Calculated properties

K2Sr8O9 [R-3m] by hybrid DFT (HSE06) → calculated min. direct gap 1.35 eV
cubic Cs2TlGaCl6 [Fm-3m] by hybrid DFT (HSE06) → calculated min. direct gap 3.96 eV
rhombohedral Mg2TiO3(TeO3) [R-3] by r2SCAN+rVV10 → calculated min. direct gap 3.95 eV
cubic Cs3AuO [Pm-3m] by hybrid DFT (HSE06) → calculated min. direct gap 0.89 eV
orthorhombic As2S [I2_12_12_1] by hybrid DFT (HSE06) → calculated min. direct gap 1.26 eV
monoclinic TaSI3 [P2/c] by r2SCAN+rVV10 → calculated min. direct gap 1.20 eV
KMnO2 [C2/m] by r2SCANh → calculated min. direct gap 3.46 eV, mass density 4.04 g cm⁻³
triclinic Mg(SO3F)2·2H2O [P-1] by r2SCAN+rVV10 → calculated min. direct gap 6.49 eV
orthorhombic TlScThF8 [Amm2] by hybrid DFT (HSE06) → calculated min. direct gap 5.23 eV
CuCoO3 [R32] by r2SCANh → calculated min. direct gap 1.65 eV, mass density 6.39 g cm⁻³
orthorhombic Bi2Se3 [Pnma] by HSE06+D3 → calculated min. direct gap 1.55 eV, mass density 8.15 g cm⁻³, decomposition energy ΔE_d (compound minus competing phases) -60 meV/atom; vs measured: Bi2Se3 (hexagonal, R-3m): density = 7.5 g/cm³ (298 K); Bi2Se3 (tetradymite, R-3m): band gap = 0.27 eV (298 K)
cotunnite-type TiO2 [Pnma] by r2SCANh → calculated min. direct gap 3.22 eV, mass density 5.21 g cm⁻³, decomposition energy ΔE_d (compound minus competing phases) 282 meV/atom; vs measured: TiO2 (anatase, I41/amd): smallest direct gap = 3.5 eV; TiO2 (tetragonal): density = 4.25 g/cm³ (theoretical (fully dense))